- CdAgCa₂ (No. 123): HSE06 hybrid DFT electronic density of states near the Fermi level (within about 0.2 eV) 0.630 states/eV per atom
- PbSiC (No. 164): HSE06 hybrid DFT electronic density of states near the Fermi level (within about 0.2 eV) 0.368 states/eV per atom
- AlBi₃O (No. 221): TPSS electronic density of states near the Fermi level (within about 0.2 eV) 0.635 states/eV per atom
- RuZr₅ (No. 65), in the Nb₅Ru lattice: HSE06 hybrid DFT electronic density of states near the Fermi level (within about 0.2 eV) 0.746 states/eV per atom
- Al₃CaSr₂ (No. 123), in the Sr₂CaMg₃ lattice: BLYP electronic density of states near the Fermi level (within about 0.2 eV) 0.690 states/eV per atom
- Pt₆Ge₂S (No. 189): HSE06 hybrid DFT electronic density of states near the Fermi level (within about 0.2 eV) 0.236 states/eV per atom
- MnCo2Pb (Fm-3m): PBEsol+SOC electronic density of states near the Fermi level (within about 0.2 eV) 0.406 states/eV per atom, maximum atom-resolved spin moment 3.280 Bohr magnetons, highest atom-resolved orbital moment mL in absolute value 0.044 Bohr magnetons
- Pd₂Nb₃ (No. 139), under biaxial strain of +3% in the (001) plane, other dimensions fixed: AM05 electronic density of states near the Fermi level (within about 0.2 eV) 0.885 states/eV per atom
- GaTiZr₄ (No. 123): HSE06 hybrid DFT electronic density of states near the Fermi level (within about 0.2 eV) 0.857 states/eV per atom, G_VRH 45.36 GPa, E_Hill 118.7 GPa, second-order elastic constant C11 168.6 GPa, second-order elastic constant C12 50.36 GPa, second-order elastic constant C13 87.83 GPa
- In₂SrBa₂ (No. 164): AM05 electronic density of states near the Fermi level (within about 0.2 eV) 0.740 states/eV per atom
- WC-type ZrS (P-6m2): HSE06 hybrid DFT electronic density of states near the Fermi level (within about 0.2 eV) 0.056 states/eV per atom
- PtRuMoTa (No. 40): r2SCAN+SOC electronic density of states near the Fermi level (within about 0.2 eV) 0.861 states/eV per atom
- SnCd (No. 221): vdW-DF3-opt2 electronic density of states near the Fermi level (within about 0.2 eV) 0.483 states/eV per atom, mean Fermi velocity ⟨vF⟩ 12.17 10⁵ m/s
- AlGa₂ZnBa (No. 119), under uniaxial strain of +2% in the [001] direction, other dimensions fixed: GGA-PBEsol electronic density of states near the Fermi level (within about 0.2 eV) 0.321 states/eV per atom, strain energy 2.456 meV atom⁻¹, uniaxial normal stress (compression negative) 1.780 GPa
- WV2Si6 (C222): DFT-LDA electronic density of states near the Fermi level (within about 0.2 eV) 0.457 states/eV per atom
- A15 AuNb₃: WC electronic density of states near the Fermi level (within about 0.2 eV) 1.425 states/eV per atom
- MoTa₄Nb₃ (No. 123): DFT-LDA electronic density of states near the Fermi level (within about 0.2 eV) 1.264 states/eV per atom
- RuNb₂Ti₂ (No. 166): r2SCAN+SOC electronic density of states near the Fermi level (within about 0.2 eV) 1.094 states/eV per atom
- Ni₂YSi₂ (No. 139), -2% (110) biaxial strain: r2SCAN meta-GGA electronic density of states near the Fermi level (within about 0.2 eV) 0.552 states/eV per atom, strain energy 9.234 meV atom⁻¹, ⟨σ∥⟩ (tension positive) -4.927 GPa
- Al₃PdRh₂ (No. 123): LAK electronic density of states near the Fermi level (within about 0.2 eV) 0.303 states/eV per atom
- Ta2CN (P3m1): DFT-LDA electronic density of states near the Fermi level (within about 0.2 eV) 0.579 states/eV per atom, mean Fermi velocity ⟨vF⟩ 3.605 10⁵ m/s
- ordered Zr₀.₅Ti₁.₅CS (No. 156): GGA-PBEsol electronic density of states near the Fermi level (within about 0.2 eV) 0.241 states/eV per atom, G_VRH 139.3 GPa, E_Hill 335.8 GPa, second-order elastic constant C11 344.0 GPa, second-order elastic constant C12 96.29 GPa, second-order elastic constant C13 115.8 GPa
- AlCo₂Ta (No. 123): r2SCAN meta-GGA electronic density of states near the Fermi level (within about 0.2 eV) 0.640 states/eV per atom, mean Fermi velocity ⟨vF⟩ 4.147 10⁵ m/s
- NiPdTe₄ (No. 10), [001]–[010] shear strain: +6.75%: rSCAN electronic density of states near the Fermi level (within about 0.2 eV) 0.464 states/eV per atom
- Al₄Ga₃La (No. 123): r2SCAN+D4 electronic density of states near the Fermi level (within about 0.2 eV) 0.348 states/eV per atom
- CuCoRuW (No. 47): r2SCAN+rVV10 electronic density of states near the Fermi level (within about 0.2 eV) 0.460 states/eV per atom, mean Fermi velocity ⟨vF⟩ 3.385 10⁵ m/s
- CoFeSrSi₂ (No. 119), +1.5% (001) biaxial strain: rSCAN electronic density of states near the Fermi level (within about 0.2 eV) 0.535 states/eV per atom
- AlLu₃C (No. 221), in the Sc₃AlC lattice: HISS electronic density of states near the Fermi level (within about 0.2 eV) 0.089 states/eV per atom
- Ti4ZnInC2 (P-6m2): HSE06 hybrid DFT electronic density of states near the Fermi level (within about 0.2 eV) 0.387 states/eV per atom, G_VRH 90.53 GPa, E_Hill 222.8 GPa, second-order elastic constant C11 313.8 GPa, second-order elastic constant C12 80.19 GPa, second-order elastic constant C13 52.87 GPa
- Al₂ZnAgCa (No. 44): AM05 electronic density of states near the Fermi level (within about 0.2 eV) 0.431 states/eV per atom
- Sc₃N (No. 193): HSE12 electronic density of states near the Fermi level (within about 0.2 eV) 0.781 states/eV per atom
- Y3Ru2Au (P4/mmm): DFT-LDA electronic density of states near the Fermi level (within about 0.2 eV) 0.500 states/eV per atom